Calculated properties

| crystal | space group | system | functional | off-center displacement of S [Å] |
|---|---|---|---|---|
| C | #227 | sulfur substitutional, neutral | r2SCAN | 0.29 |